Simulation summary

DFT (PBEsol) gives a (100) slab of NbO₄Sr₂ (I4/mmm) (film 8.0 angstroms in thickness) a γ_surf of 1.00 J m⁻².

SevenNet-0 (machine-learned potential) predicts that a (010) slab of O₂Y (C2/m) (film 7.4 angstroms in thickness) has a γ_surf of 1.11 J m⁻².

HSE06 hybrid DFT gives the (101) surface of TaIr4Al5 (P4/mmm) (8.7 Å film) (remark: doubtful: it includes the strain energy of another functional's geometry) a γ_surf of 2.88 J m⁻².

r2SCAN meta-GGA predicts that a (112̄0) slab of Cl₆KLiMn (P312) (film 12.5 angstroms in thickness) (remark: doubtful: the cell's symmetry or starting geometry may have kept it from a lower structure) has a γ_surf of 0.30 J m⁻².

MACE-MPA-0 (machine-learned potential) predicts that a (110) slab of AgNiTi (I4mm) (film 11.2 angstroms in thickness) has a γ_surf of 1.41 J m⁻².

HSE06 hybrid DFT gives the (010) surface of R-Nb2O5 (C2/m) (3.8 Å film) a γ_surf of 0.60 J m⁻².

MACE-MPA-0 (machine-learned potential) gives a (100) slab of Ga₂Rh₂Sr (P4/nmm) (film 6.5 angstroms in thickness) a γ_surf of 1.03 J m⁻².

SevenNet-l3i5 (machine-learned potential) predicts that a (100) slab of CeGaO₃ (cerium gallate) (Pnma) (film 8.2 angstroms in thickness) has a γ_surf of 0.76 J m⁻².

HSE06 hybrid DFT predicts that a (110) slab of AuLa₂Rh₂ (Cmmm) (film 7.6 angstroms in thickness) (remark: doubtful: it includes the strain energy of another functional's geometry) has a γ_surf of 1.12 J m⁻².

HSE06 hybrid DFT predicts that a (101) slab of Al₅CuRu₄ (P4/m) (film 11.0 angstroms in thickness) (remark: doubtful: it includes the strain energy of another functional's geometry) has a γ_surf of 2.84 J m⁻².

HSE06 hybrid DFT predicts that the (11-20) surface of SrYZn2Ga2 (P-3m1) (4.4 Å film) (remark: doubtful: it includes the strain energy of another functional's geometry) has a γ_surf of 1.10 J m⁻².

HSE06 hybrid DFT predicts that a (110) slab of Al₂Au₈Y (C2/m) (film 8.1 angstroms in thickness) (remark: doubtful: it includes the strain energy of another functional's geometry) has a γ_surf of 0.95 J m⁻².

PET-OMat-S+D3(BJ) (machine-learned potential) gives a (112̄0) slab of As₂BGa (P3m1) (film 7.3 angstroms in thickness) a γ_surf of 0.65 J m⁻².

HSE06 hybrid DFT gives the (10-10) surface of HfMo2N3 (P6322) (8.7 Å film) (remark: doubtful: it includes the strain energy of another functional's geometry) a γ_surf of 2.48 J m⁻².

HSE06 hybrid DFT gives a (112̄0) slab of Ag₄CuIn₃ (P3m1) (film 4.6 angstroms in thickness) (remark: doubtful: it includes the strain energy of another functional's geometry) a γ_surf of 0.67 J m⁻².

vdW-DF-cx gives a (110) slab of GaO₅SrTa (C2/c) (film 10.4 angstroms in thickness) (remark: doubtful: it includes the strain energy of another functional's geometry) a γ_surf of 1.02 J m⁻².